Calculated properties

Task: estimate the PBEsol ΔSCF on r²SCAN+rVV10 geometries result for a surface Mo atom (bonded to H and 10 Mo; level with the adsorbate-free surface's top heavy atom; one of 2 alike) beside the adsorbed product of the step SiHMe3 → SiMe3* + H* on bare Mo(110) (coverage 0.89 per nm²) (remark: its lab check passed, but had no case like this; the product may have lower forms).
Answer: Mo 3d5/2 core-electron binding energy (CEBE) from EF on a scale anchored to one measured line 227.69 eV and molybdenum 3d5/2 core-electron binding energy shift (ΔCEBE) from the same level in the substrate -0.21 eV